First-principles data

Calculations on a two-dimensional structure of Ga6 S3 Se2 Te1 (+1.6% uniaxial strain along the shortest lattice vector, other dimensions fixed) with DFT (PBEsol) (remark: doubtful) yield a directional harmonic mean hole mass ⟨1/mh*⟩⁻¹ of 0.283 m_e.